DFT results

crystal	symmetry	system	functional	remark	ionization potential [eV]
Cd2HgZn2S5	R3m	(11-20) face, 8.0 Å thick layer	r²SCAN	-	6.2
Sb2SeTe2	-	sheet	GGA-PBEsol	doubtful	5.1
ZrSiO4	I-4m2	(100) face, 5.6 Å thick layer	HSE06@PBE	-	7.1
Ti2Pt2GeSi	R3m	(11-20) face, 8.3 Å thick layer	r²SCANh	doubtful: the step to a band edge, which was taken from another method's bands, may not hold here	4.5